1. Mo in Im-3m, no. 229, substitutional-interstitial Si-O pair (Si on the Mo site), 108-site supercell, 2.76 Å apart, sharing no host neighbours, O beside 5 Mo: r²SCAN change in the relaxation volume on pairing 1.2 Å³, largest displacement of a host atom 0.34 Å, Bader charge of Si -0.48 e, shortest Si-Mo distance 2.59 Å, displacement of Si off the lattice site 0.25 Å, Bader charge of O -1.25 e
2. Ru in P6_3/mmc, no. 194, substitutional-interstitial Ti-B pair (Ti on the Ru site), 96-site supercell, 3.31 Å apart, sharing 3 host neighbours, B beside 6 Ru: r²SCAN change in the relaxation volume on pairing -0.1 Å³, largest displacement of a host atom 0.13 Å, Bader charge of Ti 1.43 e, shortest Ti-Ru distance 2.65 Å, displacement of Ti off the lattice site 0.02 Å, Bader charge of B -0.05 e